Simulation summary

CoCuInNb [F-43m, No. 216], (110) surface, 8.7 Å slab / MACE-MPA-0 (machine-learned potential) (remark: doubtful: this method may have relaxed the cell to another structure than the given one) / surface energy: 1.4 J/m2
AlCa3Mg2 [Cmmm, No. 65], neutral Ca monovacancy (next to 3 Al, 6 Ca and 5 Mg), 36-atom cell, chemical potentials of the pure elements / HSE06 (remark: doubtful: it includes the strain energy of another functional's geometry) / formation energy: 1.2 eV
Co3Cr12Nb4NiTa4 [C2/m, No. 12] / PBEsol / density: 10.29 g/cm³ / mean distance to the nearest neighbour: 2.508 Å / lattice constant a: 9.825 Å / lattice constant b: 9.436 Å / lattice constant c: 8.176 Å / β of the conventional cell: 123.7 °
MgCdZnO3 [C2/m], neutral Cd-on-Mg antisite, 36-atom cell, from the pure elements / PBEsol / formation energy: 3.4 eV
C2OTi4 [C2/m, No. 12], (001) surface, 13.9 Å slab / r2SCAN / density of states within about 0.2 eV of the Fermi level: 0.540 states/eV per atom
AcIPt, Br substituting for I in a sheet, 5.56% Br doping / HSE12 (remark: doubtful: the step to a band edge, which was taken from another method's bands, may not hold here) / ionization potential: 5.1 eV
luzonite AsCu3S4, Ni substituting for Cu (site 1 of 2), 1/15 substitution / PBEsol / substitution energy: 0.0 eV
ThSiSe [I4/mmm], neutral Se-on-Si antisite, 30-atom cell, from the pure elements / r2SCAN+D4 (remark: doubtful) / formation energy: -1.8 eV
ordered Mg0.75Cd0.25S0.75Se0.25 [Pmmm, No. 47] / PBEsol / electron effective mass: 0.27 m_e
CuNi3Sb4Sr2 [C222, No. 21], Co substituting for Ni (5-fold site), 1/9 substitution / HSE06 / density of states within about 0.4 eV of the Fermi level: 0.395 states/eV per atom
Pb3Sn2S4Se [I4mm], (100) surface, 8.3 Å film / HISS+SOC (remark: doubtful: the cells may differ in a second way, such as a distortion that only some of them made, so their differences needn't come from the stated change) / ionization potential: 4.9 eV
Mg2HgZnS4 [I-42m] / PBEsol / volume: 22 Å³/atom
Ga3NbTi4 [I4/mcm, No. 140], (100) surface, 10.1 Å slab / PBEsol / surface energy: 2.3 J/m2
Au4Ge4LaNp [Cmmm, No. 65] / PBEsol (remark: doubtful: the cell and its end members may not have kept one structure) / energy of mixing from NpAu2Ge2 and LaAu2Ge2 in the I4/mmm structure: 144.9 meV/atom
ordered In0.5Al0.5P0.25As0.75 [Amm2, No. 38], Ge substituting for As (site 1 of 2), 1/12 substitution / HSE06 / theoretical widest gap near the Fermi level: 1.238 eV / theoretical gap between filled and empty levels: 0.000 eV
Bi4S2Sb2Te7 [P1, No. 1] / TASK / electron effective mass: 0.20 m_e
chalcopyrite AgInSe2 [I-42d], Na substituting for Ag, 1 in 8 / PET-OMat-S+D3(BJ) (machine-learned potential) / substitution energy: -1.6 eV
SrCaMg4Ag2 [Pmm2] / PET-OMat-S (machine-learned potential) (remark: doubtful: the cell and its end members may not have kept one structure) / energy of mixing from SrCaAg6 and SrCaMg6 in the Pmm2 structure: -89.13 meV/atom
Ir2Pt12Rh [I4/m, No. 87] / r2SCAN / formation energy: 0.0 eV/atom
T′-La2CuO4 [I4/mmm], Ta substituting for La, 1 in 10 / HSE06 / density of states within about 0.4 eV of the Fermi level: 0.071 states/eV per atom
MgCu2SnS4 [I-42m], Ag substituting for Cu, 25% Ag / DD-r2SCANH / theoretical widest gap near the Fermi level: 1.661 eV / theoretical gap between filled and empty levels: 1.661 eV [experimental value: undoped MgCu2SnS4 (I-42m): band gap = 1.6 eV]
Hg2SeTe5Zn4 [Cm, No. 8], neutral Zn monovacancy (site 3 of 4), 36-atom cell, chemical potentials of the pure elements / HSE06 (remark: doubtful: it includes the strain energy of another functional's geometry) / formation energy: 3.2 eV
GeOsSc [P-62m, No. 189], Si substituting for Ge (next to 6 Os and 3 Sc), 1/9 substitution / AM05 / density of states within about 0.4 eV of the Fermi level: 0.287 states/eV per atom
ordered BeSn0.5Si0.5P2 [I-4, No. 82], Ga substituting for Si, 1/5 substitution / PET-OMAD-S (machine-learned potential) / substitution energy: 0.3 eV